Computed values

Q: What does PET-MAD-S 1.6 (machine-learned potential) give for Cu2CdSiS4 (I-42m) (remark: without LO-TO splitting)?
A: The top zone-centre optical mode is 482 cm-1.

Task: estimate the MACE-MPA-0 (machine-learned potential) result for RbNiInCl6 (P312) (remark: without LO-TO splitting).
Answer: top zone-centre optical mode 266 cm-1

Q: What does PBEsol give for HfAuAl (P63/mmc) (remark: without LO-TO splitting)?
A: The top zone-centre optical mode is 326 cm-1.

Q: What does EAM (force field) give for Ag3Cu4 (I4/mmm) (remark: without LO-TO splitting)?
A: The top zone-centre optical mode is 243 cm-1.

Task: estimate the PET-OMAD-S (machine-learned potential) result for HfRuSi (Pnma) (remark: without LO-TO splitting).
Answer: top zone-centre optical mode 402 cm-1

Q: What does PBEsol give for SrScAgSeTe2 (Cmcm) (remark: without LO-TO splitting)?
A: The top zone-centre optical mode is 218 cm-1.

Q: What does PET-OMAD-S (machine-learned potential) give for MgRh2Al (P4/mmm) (remark: without LO-TO splitting)?
A: The top zone-centre optical mode is 357 cm-1.

Q: What does PET-OMat-S (machine-learned potential) give for Sn2SiGe3 (I-4m2) (remark: without LO-TO splitting)?
A: The top zone-centre optical mode is 340 cm-1.

Q: What does PBEsol give for SnGe4Se2Te3 (R3m) (remark: without LO-TO splitting)?
A: The top zone-centre optical mode is 177 cm-1.

Q: What does PBEsol give for Co2Pt3Ni4 (C2/m) (remark: without LO-TO splitting)?
A: The top zone-centre optical mode is 254 cm-1.

Q: What does PBEsol give for PtTe5 (P2/m) (remark: without LO-TO splitting)?
A: The top zone-centre optical mode is 164 cm-1.

Q: What does PBEsol give for Zr2Ta2Rh (I4/mmm) (remark: without LO-TO splitting)?
A: The top zone-centre optical mode is 217 cm-1.

Q: What does LDA give for SnGeTe3 (Ima2) (remark: without LO-TO splitting)?
A: The top zone-centre optical mode is 165 cm-1.

Q: What does r2SCAN give for Au5CuBi4 (I4) (remark: without LO-TO splitting)?
A: The top zone-centre optical mode is 171 cm-1.

Q: What does PBEsol give for RhCu2In (I-4m2) (remark: without LO-TO splitting)?
A: The top zone-centre optical mode is 226 cm-1.

Task: estimate the PBEsol result for NaMg2AlS4 (I-42m) (remark: without LO-TO splitting).
Answer: top zone-centre optical mode 438 cm-1

Task: estimate the MACE-MPA-0 (machine-learned potential) result for Sc2InS (R3m) (remark: without LO-TO splitting).
Answer: top zone-centre optical mode 314 cm-1

Task: estimate the LDA result for Y2S2Se (Immm) (remark: without LO-TO splitting).
Answer: top zone-centre optical mode 317 cm-1

Task: estimate the PET-MAD-S 1.6+D3(BJ) (machine-learned potential) result for Cd3HgS2Te2 (P3m1) (remark: without LO-TO splitting).
Answer: top zone-centre optical mode 273 cm-1

Q: What does PET-OMat-S (machine-learned potential) give for AuCu3 (Pmmm) (remark: without LO-TO splitting)?
A: The top zone-centre optical mode is 217 cm-1.

Task: estimate the SevenNet-0 (machine-learned potential) result for NaLiTa2S4 (P-3m1) (remark: without LO-TO splitting).
Answer: top zone-centre optical mode 381 cm-1

Q: What does MACE-MPA-0 (machine-learned potential) give for AuCu2Zn (Pmm2) (remark: without LO-TO splitting)?
A: The top zone-centre optical mode is 197 cm-1.

Task: estimate the PBEsol result for LaYP2 (R-3m) (remark: without LO-TO splitting).
Answer: top zone-centre optical mode 289 cm-1

Task: estimate the PET-OMAD-S (machine-learned potential) result for Ru6Pt (R-3m) (remark: without LO-TO splitting).
Answer: top zone-centre optical mode 237 cm-1